Computed values

cubic W in Im-3m, Mo solute substituting for W at the edge dislocation with Burgers vector 1/2⟨111⟩, Burgers vector 1/2⟨111⟩, line along ⟨112⟩, glide plane (110), one defect per 7.7 Å of line | GGA-PBEsol | separation between the most favourable binding site and the centre of the dislocation core: 1.2 Å